Simulation summary

RPBE gives cubic Ta (#229) (in hydrostatic tension) (remark: not checked against measurements; in r2SCAN an instability sets in before the peak) a first-peak true stress of the perfect crystal under hydrostatic tensile loading of 34.4 GPa and a mean linear engineering strain at peak stress of 16 %.

DFT (PBEsol) predicts that cubic Ir (#225) (in hydrostatic tension) (remark: not checked against measurements; in r2SCAN an instability sets in before the peak) has a first-peak true stress of the perfect crystal under hydrostatic tensile loading of 54.3 GPa and a mean linear engineering strain at peak stress of 14 %.